1. triclinic C11H12Cl3N2O2PS (space group P-1): r²SCAN+rVV10 mean Bader charge (Cl) -0.20 e
2. monoclinic Ra2SrPuO6 (space group P21/c): r²SCAN+U mean Bader charge (Ra) 1.62 e, mean Bader charge (Sr) 1.59 e, mean Bader charge (Pu) 2.63 e, mean Bader charge (O) -1.25 e
3. monoclinic Cu5MnF12 (space group C2/m): r²SCAN+U mean Bader charge (Cu) 1.46 e, mean Bader charge (Mn) 1.69 e, mean Bader charge (F) -0.75 e
4. trigonal Sr3Ni2Zn2As4 (space group P-3m1): r²SCAN mean Bader charge (Sr) 1.41 e, mean Bader charge (Ni) -0.28 e, mean Bader charge (Zn) 0.55 e, mean Bader charge (As) -1.19 e
5. monoclinic Zr2AgIn2 (space group C2/m): r²SCAN mean Bader charge (Zr) 0.89 e, mean Bader charge (Ag) -0.81 e, mean Bader charge (In) -0.48 e
6. monoclinic Rb2CaBe2Se4 (space group C2/m): r²SCAN+rVV10 mean Bader charge (Rb) 0.79 e, mean Bader charge (Ca) 1.47 e, mean Bader charge (Be) 1.63 e, mean Bader charge (Se) -1.58 e
7. tetragonal Y2CrPt4Ge3 (space group P-4m2): r²SCAN mean Bader charge (Y) 1.84 e, mean Bader charge (Cr) 0.86 e, mean Bader charge (Pt) -1.29 e, mean Bader charge (Ge) 0.21 e
8. monoclinic Ba3Te2F2 (space group C2/m): r²SCAN+rVV10 mean Bader charge (Ba) 1.50 e, mean Bader charge (Te) -1.38 e, mean Bader charge (F) -0.87 e
9. hexagonal SrPd2Al (space group P63/mmc): r²SCAN mean Bader charge (Sr) 1.39 e, mean Bader charge (Pd) -1.43 e, mean Bader charge (Al) 1.47 e
10. orthorhombic Rb2Be3Se4 (space group Ibam): r²SCAN mean Bader charge (Rb) 0.81 e, mean Bader charge (Be) 1.64 e, mean Bader charge (Se) -1.63 e
11. MoRh5 (space group Cmmm): r²SCAN mean Bader charge (Mo) 1.09 e, mean Bader charge (Rh) -0.22 e
12. tetragonal Ga2SbTe4 (space group P4/nnc): r²SCAN+rVV10 mean Bader charge (Ga) 0.69 e, mean Bader charge (Sb) 0.49 e, mean Bader charge (Te) -0.47 e
13. orthorhombic La4AgGeN (space group Cmcm): r²SCAN mean Bader charge (La) 1.39 e, mean Bader charge (Ag) -1.75 e, mean Bader charge (Ge) -1.96 e, mean Bader charge (N) -1.83 e
14. Sc4Co7Si6 (space group Im-3m): r²SCAN mean Bader charge (Sc) 1.59 e, mean Bader charge (Co) -0.61 e, mean Bader charge (Si) -0.35 e
15. triclinic Fe3(O2)4(PO4)2 (space group P-1): r²SCAN+U+rVV10 mean Bader charge (Fe) 1.71 e, mean Bader charge (P) 3.86 e, mean Bader charge (O) -0.80 e
16. monoclinic C10H10AuClN2S2 (space group C2/c): r²SCAN+rVV10 mean Bader charge (N) -1.38 e, mean Bader charge (H) 0.19 e, mean Bader charge (Au) 0.09 e, mean Bader charge (C) 0.16 e, mean Bader charge (S) -0.09 e, mean Bader charge (Cl) -0.75 e
17. monoclinic VSI (space group P21/m): r²SCAN+rVV10 mean Bader charge (V) 1.46 e, mean Bader charge (S) -1.02 e, mean Bader charge (I) -0.44 e
18. triclinic CaTi4O8 (space group P-1): r²SCAN+U mean Bader charge (Ca) 1.66 e, mean Bader charge (Ti) 2.18 e, mean Bader charge (O) -1.30 e
19. hexagonal CoTa4S8 (space group P63/mmc): r²SCAN mean Bader charge (Co) 0.87 e, mean Bader charge (Ta) 1.75 e, mean Bader charge (S) -0.98 e
20. BaMnPdAs2 (space group I-4m2): r²SCAN mean Bader charge (Ba) 1.34 e, mean Bader charge (Mn) 0.85 e, mean Bader charge (Pd) -0.38 e, mean Bader charge (As) -0.91 e
21. AgPtH2Cl8 (space group C2/m): r²SCAN+rVV10 mean Bader charge (Ag) 0.86 e, mean Bader charge (Pt) 1.08 e, mean Bader charge (H) 0.38 e, mean Bader charge (Cl) -0.34 e
22. monoclinic CoPd2F9 (space group C2): r²SCAN+U mean Bader charge (Co) 1.66 e, mean Bader charge (Pd) 1.77 e, mean Bader charge (F) -0.58 e
23. orthorhombic Li5MnCl8 (space group Cmmm): r²SCAN+U mean Bader charge (Li) 0.91 e, mean Bader charge (Mn) 1.61 e, mean Bader charge (Cl) -0.77 e
24. orthorhombic Ca4GaSi3 (space group Pmm2): r²SCAN mean Bader charge (Ca) 1.35 e, mean Bader charge (Ga) -1.19 e, mean Bader charge (Si) -1.40 e
25. hexagonal Zr5Sb3P (space group P63/mcm): r²SCAN mean Bader charge (Zr) 1.26 e, mean Bader charge (Sb) -1.56 e, mean Bader charge (P) -1.62 e
26. tetragonal Hf2Pd9Cu (space group P4/mmm): r²SCAN mean Bader charge (Hf) 1.85 e, mean Bader charge (Pd) -0.44 e, mean Bader charge (Cu) 0.26 e
27. orthorhombic Ca2InGa2 (space group Cmmm): r²SCAN mean Bader charge (Ca) 1.33 e, mean Bader charge (In) -1.02 e, mean Bader charge (Ga) -0.82 e
28. hexagonal ZrPdIn (space group P63/mmc): r²SCAN mean Bader charge (Zr) 1.23 e, mean Bader charge (Pd) -1.13 e, mean Bader charge (In) -0.09 e
29. rhombohedral KTl2HoCl6 (space group R-3): r²SCAN+rVV10 mean Bader charge (K) 0.86 e, mean Bader charge (Tl) 0.77 e, mean Bader charge (Ho) 2.12 e, mean Bader charge (Cl) -0.75 e
30. monoclinic Ga(NH3)2Cl3 (space group C2/m): r²SCAN+rVV10 mean Bader charge (Ga) 1.77 e, mean Bader charge (N) -1.20 e, mean Bader charge (H) 0.46 e, mean Bader charge (Cl) -0.70 e
31. hexagonal K6HgSe4 (space group P63mc): r²SCAN+rVV10 mean Bader charge (K) 0.78 e, mean Bader charge (Hg) 0.27 e, mean Bader charge (Se) -1.24 e
32. Sn4BiSb5 (space group I4/mmm): r²SCAN+rVV10 mean Bader charge (Sn) 0.36 e, mean Bader charge (Bi) 0.26 e, mean Bader charge (Sb) -0.34 e